First-principles data

| Crystal | Space group | System | Functional | Remark | Result |
|---|---|---|---|---|---|
| Ta2VTi2C5 | R-3m, no. 166 | -1.5% isotropic strain within the (0001) plane | PET-MAD-S 1.6 (machine-learned potential) | - | strain-induced change in total energy 6.385 meV per atom; half-trace of the in-plane stress tensor (compression negative) -6.790 GPa |
| TiSiC2 | P3m1 | -0.8% uniaxial strain along [1-100] | r²SCAN | doubtful: it includes the strain energy of another functional's geometry | strain-induced change in total energy 0.176 meV per atom |
| In3NPAs | Cm, no. 8 | ε_[001] = +1.6%, uniaxial | PET-OMAD-S (machine-learned potential) | - | strain-induced change in total energy 0.909 meV per atom; stress along the uniaxial loading direction (positive for tension) 0.813 GPa |
| SnHfSe4 | - | isolated sheet, ε_biax = -0.5% in plane | CHGNet 0.3.0 (machine-learned potential) | - | strain-induced change in total energy 0.140 meV per atom; mean in-plane 2D stress (positive = tensile) -0.115 N/m |
| Ge5SiN8 | I-4, no. 82 | -3% isotropic strain within the (001) plane | GGA-PBE | doubtful | strain-induced change in total energy 16.14 meV per atom |
| Nb2TaCN2 | C2, no. 5 | (100) in-plane biaxial strain of +3.6%, no out-of-plane cell relaxation | PET-OMat-S (machine-learned potential) | - | strain-induced change in total energy 58.61 meV per atom; half-trace of the in-plane stress tensor (compression negative) 21.24 GPa |
| Pb2HfTiO6 | P4mm | +1.6% biaxial strain in the (110) plane | MACE-MPA-0 (machine-learned potential) | - | strain-induced change in total energy 3.697 meV per atom; half-trace of the in-plane stress tensor (compression negative) 2.516 GPa |
| Ti2SrBaO6 | P4/mmm, no. 123 | applied [110]–[001] shear of +1.5% | r²SCAN | - | strain-induced change in total energy 0.865 meV per atom; shear stress 1.663 GPa |
| PtSnZr2Se8 | - | isolated sheet, uniaxial ε = -1.6% along the shortest lattice translation | PET-OMat-S (machine-learned potential) | - | strain-induced change in total energy 1.490 meV per atom; σ2D (uniaxial, tensile positive) -0.712 N/m |
| PbGaAu2Li4 | R3m, no. 160 | -3% isotropic strain within the (10-10) plane | MACE-MPA-0 (machine-learned potential) | - | strain-induced change in total energy 7.443 meV per atom; half-trace of the in-plane stress tensor (compression negative) -2.359 GPa |
| Na2TaNbO6 | R3 | -1.5% biaxial strain in the (0001) plane | GGA-PBE | - | strain-induced change in total energy 4.240 meV per atom; half-trace of the in-plane stress tensor (compression negative) -3.742 GPa |
| B1 CsCl | - | -1% isotropic strain within the (001) plane | PBEsol+SOC | - | strain-induced change in total energy 1.283 meV per atom; half-trace of the in-plane stress tensor (compression negative) -0.416 GPa |
| Al3AsSb2 | P3m1, no. 156 | (11-20) in-plane biaxial strain of +3%, no out-of-plane cell relaxation | r²SCAN | doubtful: it includes the strain energy of another functional's geometry | strain-induced change in total energy 36.44 meV per atom |
| CoMnNa2As2 | P-4m2, no. 115 | (110) in-plane biaxial strain of +1.6%, no out-of-plane cell relaxation | MACE-MPA-0 (machine-learned potential) | - | strain-induced change in total energy 1.986 meV per atom; half-trace of the in-plane stress tensor (compression negative) 0.996 GPa |
| GeSi2O6 | C222, no. 21 | +3% isotropic strain within the (010) plane | SevenNet-l3i5 (machine-learned potential) | - | strain-induced change in total energy 14.65 meV per atom; half-trace of the in-plane stress tensor (compression negative) 5.295 GPa |
| SiC | I-4m2, no. 119 | +2% isotropic strain within the (001) plane | PET-OMAD-S (machine-learned potential) | - | strain-induced change in total energy 5.112 meV per atom; half-trace of the in-plane stress tensor (compression negative) 3.715 GPa |
| LiGa3 | Pm-3m, no. 221 | -2.4% isotropic strain within the (111) plane | PET-OMAD-S (machine-learned potential) | - | strain-induced change in total energy 4.830 meV per atom; half-trace of the in-plane stress tensor (compression negative) -2.136 GPa |
| ZnCdSeTe | P3m1, no. 156 | +0.5% isotropic strain within the (0001) plane | GGA-PBEsol | - | strain-induced change in total energy 0.263 meV per atom; half-trace of the in-plane stress tensor (compression negative) 0.406 GPa |
| cubic BaSnO3 | Pm-3m | +3% biaxial strain in the (111) plane | r²SCAN | doubtful | strain-induced change in total energy 23.84 meV per atom |
| α-quartz SiO2 | - | +2.4% isotropic strain within the (0001) plane | r²SCAN | - | strain-induced change in total energy 3.071 meV per atom; half-trace of the in-plane stress tensor (compression negative) 1.952 GPa |
| Hf7CN6 | R-3m | +2% biaxial strain in the (0001) plane | PET-OMat-S (machine-learned potential) | - | strain-induced change in total energy 12.49 meV per atom; half-trace of the in-plane stress tensor (compression negative) 8.393 GPa |
| WMoS2Se2 | P-6m2 | +1% uniaxial strain along [1-100] | CHGNet 0.3.0+D3(BJ) (machine-learned potential) | - | strain-induced change in total energy 0.776 meV per atom; stress along the uniaxial loading direction (positive for tension) 1.258 GPa |
| NbAlCr2Se6 | R3, no. 146 | +0.75% isotropic strain within the (0001) plane | PET-OMat-S (machine-learned potential) | - | strain-induced change in total energy 0.789 meV per atom; half-trace of the in-plane stress tensor (compression negative) 0.786 GPa |
| hexagonal-diamond Ge | P6_3/mmc, no. 194 | +2.4% [11-20] uniaxial strain, lateral dimensions fixed | GGA-PBEsol | - | strain-induced change in total energy 5.045 meV per atom; stress along the uniaxial loading direction (positive for tension) 2.941 GPa |
| TiO2 (anatase) | - | ε_[110] = -0.5%, uniaxial | GGA-PBEsol | - | strain-induced change in total energy 0.144 meV per atom; stress along the uniaxial loading direction (positive for tension) -0.812 GPa |
| wurtzite GaN | P63mc | +1% biaxial strain in the (0001) plane, other dimensions held | PET-MAD-S 1.6+D3(BJ) (machine-learned potential) | - | strain-induced change in total energy 3.309 meV per atom; half-trace of the in-plane stress tensor (compression negative) 4.613 GPa |
| Co4GeSi3 | R3, no. 146 | +1.5% [0001] uniaxial strain, lateral dimensions fixed | GFN1-xTB (tight binding) | - | strain-induced change in total energy 1.986 meV per atom; stress along the uniaxial loading direction (positive for tension) 3.642 GPa |
| Sr2ZrO4 | Pbam | +1% biaxial strain in the (010) plane, other dimensions held | rigid-ion Morse (force field) | - | strain-induced change in total energy 2.373 meV per atom; half-trace of the in-plane stress tensor (compression negative) 2.405 GPa |
| wurtzite AlSb | - | ε_[0001] = -1.5%, uniaxial | RPBE+D3 | - | strain-induced change in total energy 2.357 meV per atom; stress along the uniaxial loading direction (positive for tension) -1.599 GPa |
| TiZr2HfO8 | Pm, no. 6 | -0.5% isotropic strain within the (010) plane | MACE-MPA-0 (machine-learned potential) | - | strain-induced change in total energy 0.505 meV per atom; half-trace of the in-plane stress tensor (compression negative) -1.393 GPa |
| Mo3WS8 | Cm, no. 8 | ε_[001] = +1.5%, uniaxial | GFN1-xTB (tight binding) | doubtful: it relaxed to a cell whose proportions differ from the given one's by over 8% | strain-induced change in total energy 1.792 meV per atom; stress along the uniaxial loading direction (positive for tension) 2.163 GPa |
| VCo2NiSi2 | Pmc21 | +2.4% biaxial strain in the (001) plane, other dimensions held | SevenNet-0 (machine-learned potential) | - | strain-induced change in total energy 17.92 meV per atom; half-trace of the in-plane stress tensor (compression negative) 9.764 GPa |